DFT results

Within transition-state theory on PBEsol, a single Cu adatom at a close-packed step on Cu(100) with 50% Ti in the edge row, at every other site (remark: the same calculation in r2SCAN+rVV10 missed its lab check on barriers; the added element's arrangement is assumed; the prefactor is assumed, and may be tenfold off) is found to have an exchange rate per path for step descent at 25 °C of 1.8e+07 s⁻¹, an exchange rate per path for step descent at 100 °C of 2.1e+08 s⁻¹, an exchange rate per path for step descent at 250 °C of 3.5e+09 s⁻¹ and an exchange rate per path for step descent at 400 °C of 1.6e+10 s⁻¹.